DFT results

Within DFT-PBEsol, Al1 B1 N2 (space group Pmn21) is found to have a volume of 8.0 Å³ per atom.
Within optB86b-vdW, Au1 In1 Te4 (space group C2/m) (+1.5% (001) biaxial strain) is found to have a density of states within about 0.2 eV of the Fermi level of 0.553 states/eV per atom.
Within DFT-PBEsol, Cl3 K2 Rb1 (space group P-3m1) is found to have a calculated band gap of 5.00 eV.
Ca1 Ge1 Li2 S2 Se2 (space group Fmm2) was studied in AM05, where its hole mass (harmonic mean over directions) equals 0.625 m_e.